DFT results

| crystal | symmetry | case | functional | remark | result |
|---|---|---|---|---|---|
| Mg3GaN3 | Cc | - | HSE06 | - | calculated bandgap energy 2.58 eV |
| MnV4O5 | No. 12 | - | r2SCAN+U | - | volume 10.2 A^3/atom |
| CsZr3F13 | P-3m1 | - | r²SCAN | - | crystal density 4.10 g/cc; signed distance to the hull of all other phases (positive above) 23 meV atom⁻¹; cohesive energy of the solid 5.66 eV atom⁻¹ |
| SrLaFeWO6 | P21/m | - | r2SCAN+U | - | volume 13.0 A^3/atom |
| Te2S4 | No. 12 | - | r2SCAN+rVV10 | - | crystal density 3.85 g/cc; signed distance to the hull of all other phases (positive above) 59 meV atom⁻¹; cohesive energy of the solid 2.83 eV atom⁻¹ |
| BaV6O16 | No. 2 | - | r2SCAN+U | - | incompressibility 40 GPa |
| Sc2AlN3 | No. 160 | - | r²SCAN | - | crystal density 3.86 g/cc; signed distance to the hull of all other phases (positive above) 182 meV atom⁻¹; cohesive energy of the solid 6.15 eV atom⁻¹ |
| K4AgTeS2(010) surface | No. 5 | - | r²SCAN | - | specific surface energy 0.23 J/m² |
| Mg2VSe4F | No. 12 | - | r2SCAN+rVV10 | - | crystal density 4.80 g/cc; signed distance to the hull of all other phases (positive above) 120 meV atom⁻¹; cohesive energy of the solid 4.02 eV atom⁻¹; N(E_F) 0.21 per eV per atom |
| WMoO5 | No. 7 | - | r2SCAN+rVV10 | the magnetic order is undecided | net magnetization 0.01 Bohr magnetons per atom |
| Ti3Mn8Sn5 | No. 221 | double counting: fixed, bands: r2scan, kelvin: 600 | r2SCAN+DMFT at 600 K with a fixed double counting, paramagnetic | - | calculated paramagnetic-phase band gap from dynamical mean-field theory 0.0 eV; equal-time local moment from DMFT 2.94 Bohr magnetons |
| Th5FePd14 | C2/m | - | r²SCAN | - | heat of formation -0.83 eV atom⁻¹ |